Computed values

## antiperovskite CCo3Mg
WC results
mean density of states in a window of roughly ±0.4 eV centred on EF: 0.911 states/eV per atom
degree of spin polarisation around EF: -27.28 %
highest spin magnetic moment among all atomic sites: 0.394 Bohr magnetons

## WCo2Ni (space group I4/mmm)
r2SCAN meta-GGA results
mean density of states in a window of roughly ±0.4 eV centred on EF: 1.059 states/eV per atom
Voigt–Reuss–Hill shear modulus: 134.5 GPa
VRH Young's modulus: 350.1 GPa
elastic constant C11: 402.0 GPa
elastic constant C12: 238.5 GPa
elastic constant C13: 236.3 GPa

## MgFeBi2O6 (magnesium iron bismuth oxide) (space group R3), bismuth-site tin (SnBi) (site 2 of 2), 1 in 8
HSE06 hybrid DFT results
mean density of states in a window of roughly ±0.4 eV centred on EF: 0.003 states/eV per atom
total magnetic moment per cell: 17 Bohr magnetons
highest spin magnetic moment among all atomic sites: 4.137 Bohr magnetons

## CaNiCuSi2 (space group I-4m2)
GGA-PBEsol results
mean density of states in a window of roughly ±0.4 eV centred on EF: 0.478 states/eV per atom

## intermetallic Ti4MoBi (space group C2/m), bismuth-site lead (PbBi), 1 in 6
r2SCAN meta-GGA results
mean density of states in a window of roughly ±0.4 eV centred on EF: 0.782 states/eV per atom

## intermetallic Zr5NbPt2 (space group P-4m2)
HSE06 hybrid DFT results
mean density of states in a window of roughly ±0.4 eV centred on EF: 0.635 states/eV per atom

## ScTiSnN (space group P-3m1)
GGA-PBEsol results
mean density of states in a window of roughly ±0.4 eV centred on EF: 0.488 states/eV per atom

## Hf2Mo4CN5 (space group C2), neutral Mo-on-Hf antisite, 36-atom cell
r2SCAN+SOC results
mean density of states in a window of roughly ±0.4 eV centred on EF: 0.345 states/eV per atom

## YRh3P (yttrium rhodium phosphide) (space group I4mm), rhodium-site platinum (PtRh) (12-fold site), 1 in 15
TM results
mean density of states in a window of roughly ±0.4 eV centred on EF: 0.571 states/eV per atom

## Pt5SSe8Te (space group P3m1), neutral platinum vacancy defect (VPt) (site 5 of 5), 45-atom cell
r2SCAN+D3(BJ) results
mean density of states in a window of roughly ±0.4 eV centred on EF: 0.267 states/eV per atom

## Co2NiCu3Al6 (space group P1)
HSE06 hybrid DFT results
mean density of states in a window of roughly ±0.4 eV centred on EF: 0.196 states/eV per atom
degree of spin polarisation around EF: -11.10 %
highest spin magnetic moment among all atomic sites: 1.383 Bohr magnetons

## B1 scandium monosulfide, sulfur-site boron (BS), 12.5% B
WC results
mean density of states in a window of roughly ±0.4 eV centred on EF: 0.390 states/eV per atom

## intermetallic Zr6MnSnPb (space group P-6)
optPBE-vdW results
mean density of states in a window of roughly ±0.4 eV centred on EF: 1.087 states/eV per atom
excess enthalpy over a mechanical mixture of P-62m Zr6MnSn2 and P-62m Zr6MnPb2: -0.253 meV atom⁻¹

## Ge5TeY8 (space group I-4), neutral yttrium-on-germanium antisite defect (YGe) (site 1 of 2), 28-atom cell
r2SCAN meta-GGA results
mean density of states in a window of roughly ±0.4 eV centred on EF: 0.750 states/eV per atom

## Nb3Te4 (niobium telluride) (space group P63/m)
HSE12 results
mean density of states in a window of roughly ±0.4 eV centred on EF: 0.252 states/eV per atom

## Ti4GaGeN2 (space group P-6m2)
v2-sregTM results
mean density of states in a window of roughly ±0.4 eV centred on EF: 0.487 states/eV per atom